At the DFT-r2SCAN level, rhombohedral CsVF6 (space group R-3m) shows an average partial charge on cesium by Bader partitioning of 0.97 e, an average partial charge on vanadium by Bader partitioning of 2.63 e and an average partial charge on fluorine by Bader partitioning of -0.60 e.

At the DFT-r2SCAN level, hexagonal Pd5Al (space group P-62m) shows an average partial charge on palladium by Bader partitioning of -0.35 e and an average partial charge on aluminum by Bader partitioning of 1.76 e.

At the DFT-r2SCAN level, rhombohedral Sc2Ni15Cu2 (space group R-3m) shows an average partial charge on scandium by Bader partitioning of 1.70 e, an average partial charge on nickel by Bader partitioning of -0.23 e and an average partial charge on copper by Bader partitioning of 0.03 e.

According to DFT-r2SCAN, HfPdZn (space group P-62m) has an average partial charge on hafnium by Bader partitioning of 1.68 e, an average partial charge on palladium by Bader partitioning of -1.49 e and an average partial charge on zinc by Bader partitioning of -0.19 e.